## hydrogen-terminated silicon (100)-(2×1) with one hydrogen atom at each end of every dimer, band of the bend of CH bonded to two C (mixed with the C-C stretch of CH bonded to two C; bend of CH bonded to two C and Si; the 4th highest in wavenumber of 7 such; one mode per cell) at the reacting site after the step Si-H* + CoCp2 → Si-C5H5* + CoH(C5H5), 1.2 nm² cell
PBEsol results
remark: not checked against measurements; the product may have lower forms; rough, from few k-points
absolute IR intensity A per cell (E ∥ surface, both directions summed): 47 km/mol

## α-quartz SiO2(10-10) with a vicinal OH density of 7.6 per nm², band of the rock of CH3 bonded to Si (mixed with the antisymmetric Si-C stretch of CH3 bonded to Si; the 2nd highest in wavenumber of 3 such; 2 modes per cell) at the reacting site after the step O-H* + SiMe3(NMe2) → O-SiMe3* + HNMe2, 1.3 nm² cell
r²SCAN+rVV10 results
remark: not checked against measurements; the product may have lower forms
IR intensity per cell with the field normal to the surface: 1.2 km/mol

## amorphous InGaZnO4 with 6.9 OH per nm², band of the Ga-O stretch of OH bonded to Ga (one mode per cell) at the reacting site after the step O-Si(SiCl3)Cl2* + H2O → O-Si(SiCl3)Cl(OH)* + HCl (earlier: Si2Cl6 binds at O-H and loses Cl as HCl; SiCl3 = trichlorosilyl), 1.2 nm² cell
r²SCAN+rVV10 results
remark: not checked against measurements; one small patch, and a learned potential made the glass; the product may have lower forms
IR intensity per cell with the field normal to the surface: 71 km/mol

## β-Si3N4(0001) with 6.0 NH2 and 6.0 NH per nm², band of the bend of NH bonded to two Si (the 3rd highest in wavenumber of 3 such; one mode per cell) at the reacting site after the step N-H* + Si(nPr)Cl3 → N-Si(nPr)Cl2* + HCl, 1.5 nm² cell
PBEsol results
remark: not checked against measurements; the product may have lower forms
IR intensity per cell with the field normal to the surface: 0.6 km/mol

## bare (110)-oriented Mo, band of the symmetric Mo-F stretch of F bonded to three Mo (one mode per cell) at the reacting site before the step F* + SiF3* → SiF4 (earlier: SiF4 dissociates at its bond to F), 1.1 nm² cell
PBEsol results
remark: not checked against measurements
IR intensity per cell with the field normal to the surface: 0.0 km/mol

## bare (0001)-oriented Ru, band of the rock of CH3 bonded to C (the highest in wavenumber of 4 such; one mode per cell) at the reacting site after the step AlMe2(OiPr) → AlMe(OiPr)* + Me*, 1.0 nm² cell
rev-vdW-DF2 results
remark: not checked against measurements; the product may have lower forms
IR intensity per cell with the field normal to the surface: 1.3 km/mol

## Si0.5Ge0.5(100), with OH on each dimer's Si and H on its Ge, on alternate sides of the row, band of the Si-O stretch of OH bonded to Si (mixed with the bend of OH bonded to Si; motion of the slab's own bonds; the higher in wavenumber of 2 such; one mode per cell) at the reacting site before the step O-H* + Hf(NMe2)4 → O-Hf(NMe2)3* + HNMe2, 1.2 nm² cell
PBEsol results
remark: not checked against measurements; one random arrangement of the alloy; rough, from few k-points
absolute IR intensity A per cell (E ∥ surface, both directions summed): 4.4 km/mol

## hydroxylated monoclinic HfO2(-111) with terminal and bridging OH densities of 2.3 and 2.3 nm⁻² respectively, band of the O-H stretch of OH bonded to two Hf (one mode per cell) at the reacting site after the step O-H* + O-MoO2Cl* → (O)2MoO2* + HCl (earlier: MoO2Cl2 binds at O-H and loses Cl as HCl), 1.3 nm² cell
r²SCAN+rVV10 results
remark: not checked against measurements; other bonds also changed, which the equation doesn't show; the product may have lower forms
IR intensity per cell with the field normal to the surface: 34 km/mol

## clean (0001) face of α-phase Al2O3, band of the umbrella of CH3 bonded to N (3 modes per cell) at the reacting site after the step SiMe2(NMe2)2 → SiMe2(NMe2)* + NMe2*, 1.4 nm² cell
PBEsol results
remark: not checked against measurements; other bonds also changed, which the equation doesn't show; the product may have lower forms; rough, from few k-points
absolute IR intensity A per cell (E ∥ surface, both directions summed): 11 km/mol

## Ir(111), with a quarter layer of O in fcc hollows (2×2), band of the C-C stretch of CH bonded to two C and Ru (the lower in wavenumber of 2 such; one mode per cell) at the reacting site after the step RuCp2 → Ru(C5H5)* + C5H5*, 1.0 nm² cell
PBEsol results
remark: not checked against measurements; the product may have lower forms
IR intensity per cell with the field normal to the surface: 4.3 km/mol

## Ge(100)-(2×1), with one H on each dimer atom, band of the rock of CH3 bonded to N (the 3rd highest in wavenumber of 3 such; 6 modes per cell) at the reacting site after the step Ge-H* + Hf(NMe2)4 → Ge-Hf(NMe2)3* + HNMe2, 1.3 nm² cell
PBEsol results
remark: not checked against measurements; the product may have lower forms
IR intensity per cell with the field normal to the surface: 0.6 km/mol

## hydroxylated cubic bixbyite In2O3(111) at a bridging OH coverage of 3.4 per nm², band of the symmetric Hf-Cl stretch of Cl bonded to Hf (mixed with the antisymmetric In-O stretch of OH bonded to three In; one mode per cell) at the reacting site after the step O-H* + HfCl4 → O-HfCl3* + HCl, 1.8 nm² cell
r²SCAN+rVV10 results
remark: not checked against measurements; the product may have lower forms; less sure, as it couples to atoms that were held
IR intensity per cell with the field normal to the surface: 11 km/mol

## bare (111)-oriented Cu, band of the rock of CH3 bonded to Si (the 3rd highest in wavenumber of 3 such; one mode per cell) at the reacting site after the step SiMe3(NMe2) → SiMe3* + NMe2*, 0.9 nm² cell
rev-vdW-DF2 results
remark: not checked against measurements; the product may have lower forms
IR intensity per cell with the field normal to the surface: 0.0 km/mol

## hydroxylated bixbyite Y2O3(111), with 3.1 bridging OH per nm², band of the bend of OH bonded to three Y (the lower in wavenumber of 2 such; one mode per cell) at the reacting site before the step O-H* + SiMe3(NMe2) → O-SiMe3* + HNMe2, 1.9 nm² cell
rev-vdW-DF2 results
remark: not checked against measurements
IR intensity per cell with the field normal to the surface: 1.5 km/mol